Calculated properties

Calculations on MgHgO2 (R-3m) with a search for surface states (r2SCAN) yield a calculated reach of empty surface states into the gap of 0.00 eV, a calculated reach of filled surface states into the gap of 0.00 eV and a calculated part of the gap that surface states fill of 0.00 eV.
Calculations on chalcopyrite cadmium silicon arsenide (I-42d, #122) with a search for surface states (r2SCAN) (remark: may differ on a face or cut of like energy) yield a calculated reach of empty surface states into the gap of 0.22 eV, a calculated reach of filled surface states into the gap of 0.00 eV and a calculated part of the gap that surface states fill of 0.22 eV.
With a search for surface states (r2SCAN), we obtain for Ag2 Cd1 Ge1 S2 Te2 (C2, #5) (remark: a narrow gap among heavy atoms, without spin-orbit coupling) a calculated reach of empty surface states into the gap of 0.00 eV, a calculated reach of filled surface states into the gap of 0.00 eV and a calculated part of the gap that surface states fill of 0.00 eV.
With a search for surface states (r2SCAN), we obtain for Cu2GaBSe4 (I-4) (remark: may differ on a face or cut of like energy) a calculated reach of empty surface states into the gap of 0.24 eV, a calculated reach of filled surface states into the gap of 0.00 eV and a calculated part of the gap that surface states fill of 0.24 eV.
Calculations on Cd1 Mg1 O2 (R-3m, #166) with a search for surface states (r2SCAN) yield a calculated reach of empty surface states into the gap of 0.06 eV, a calculated reach of filled surface states into the gap of 0.03 eV and a calculated part of the gap that surface states fill of 0.10 eV.
Calculations on Al2 Be1 N4 Si1 (I-42m, #121) with a search for surface states (r2SCAN) (remark: may differ on a face or cut of like energy) yield a calculated reach of empty surface states into the gap of 0.24 eV, a calculated reach of filled surface states into the gap of 0.66 eV and a calculated part of the gap that surface states fill of 0.89 eV.
With a search for surface states (r2SCAN), we obtain for SrTeO3 (strontium tellurite) (P2_1/m, #11) a calculated reach of empty surface states into the gap of 0.06 eV, a calculated reach of filled surface states into the gap of 0.00 eV and a calculated part of the gap that surface states fill of 0.06 eV.
Calculations on Cd2ZnS3 (Cc) with a search for surface states (r2SCAN+rVV10) (remark: may differ on a face or cut of like energy) yield a calculated reach of empty surface states into the gap of 0.00 eV, a calculated reach of filled surface states into the gap of 0.00 eV and a calculated part of the gap that surface states fill of 0.00 eV.
With a search for surface states (r2SCAN), we obtain for F2 O2 Sr2 (C2/m, #12) (remark: may differ on a face or cut of like energy) a calculated reach of empty surface states into the gap of 0.15 eV, a calculated reach of filled surface states into the gap of 0.00 eV and a calculated part of the gap that surface states fill of 0.15 eV.
With a search for surface states (r2SCAN), we obtain for monoclinic copper germanium sulfide (Cc, #9) a calculated reach of empty surface states into the gap of 0.00 eV, a calculated reach of filled surface states into the gap of 0.00 eV and a calculated part of the gap that surface states fill of 0.00 eV.
With a search for surface states (r2SCAN), we obtain for Ac1 I1 Pt1 (P-3m1, #164) a calculated reach of empty surface states into the gap of 0.00 eV, a calculated reach of filled surface states into the gap of 0.00 eV and a calculated part of the gap that surface states fill of 0.00 eV.
Calculations on Ga1 In1 Se3 (P6_1, #169) with a search for surface states (r2SCAN+rVV10) (remark: may differ on a face or cut of like energy) yield a calculated reach of empty surface states into the gap of 0.00 eV, a calculated reach of filled surface states into the gap of 0.17 eV and a calculated part of the gap that surface states fill of 0.17 eV.
Calculations on α-strontium metatantalate with a search for surface states (r2SCAN) yield a calculated reach of empty surface states into the gap of 0.00 eV, a calculated reach of filled surface states into the gap of 0.50 eV and a calculated part of the gap that surface states fill of 0.50 eV.
With a search for surface states (r2SCAN), we obtain for SrZn2As2 (P-3m1) a calculated reach of empty surface states into the gap of 0.00 eV, a calculated reach of filled surface states into the gap of 0.00 eV and a calculated part of the gap that surface states fill of 0.00 eV.
With a search for surface states (r2SCAN), we obtain for stannite-type Cu2CdSiTe4 a calculated reach of empty surface states into the gap of 0.00 eV, a calculated reach of filled surface states into the gap of 0.00 eV and a calculated part of the gap that surface states fill of 0.00 eV.
Calculations on Cd2 P4 Si1 Sn1 (I-4, #82) with a search for surface states (r2SCAN) (remark: may differ on a face or cut of like energy) yield a calculated reach of empty surface states into the gap of 0.49 eV, a calculated reach of filled surface states into the gap of 0.00 eV and a calculated part of the gap that surface states fill of 0.49 eV.